First-principles data

tetragonal Cr1 Rh2 Zn1 (P4/mmm) by r²SCAN => density of states at the Fermi level 0.58 per eV per atom
monoclinic Ba2 Bi1 Pd6 (C2/m) by r²SCAN => density of states at the Fermi level 0.59 per eV per atom
B2 TmTl by r²SCAN => density of states at the Fermi level 0.72 per eV per atom
Gd2Ir2Cu (Immm) by r²SCAN => density of states at the Fermi level 0.54 per eV per atom
rhombohedral F12 Hg1 Na6 (R-3) by r²SCAN => density of states at the Fermi level 0.50 per eV per atom
monoclinic O5 Sc6 (C2/m) by r²SCAN => density of states at the Fermi level 0.47 per eV per atom
Hf2TaNbC4 (P2/m) by r²SCAN => density of states at the Fermi level 0.30 per eV per atom
tetragonal In8 La1 (I4/mmm) by r²SCAN => density of states at the Fermi level 0.54 per eV per atom
orthorhombic Cu1 Ge3 V12 (Pmmm) by r²SCAN => density of states at the Fermi level 1.04 per eV per atom
tetragonal Mg3 Sc4 Zr1 (P4/mmm) by r²SCAN => density of states at the Fermi level 0.85 per eV per atom
tetragonal Y1 Zn11 (I41/amd) by r²SCAN => density of states at the Fermi level 0.21 per eV per atom
orthorhombic Ir4 Nb3 W1 (Pmmm) by r²SCAN => density of states at the Fermi level 0.69 per eV per atom
monoclinic N4 Nb1 Sc1 Ti2 (P2/m) by r²SCAN => density of states at the Fermi level 0.38 per eV per atom
Ta4Nb5W (P4/mmm) by r²SCAN => density of states at the Fermi level 1.24 per eV per atom
tetragonal Ag1 Rh3 Zr8 (P4/mmm) by r²SCAN => density of states at the Fermi level 0.65 per eV per atom
CaSnAs (P4/nmm) by r²SCAN+rVV10 => density of states at the Fermi level 0.24 per eV per atom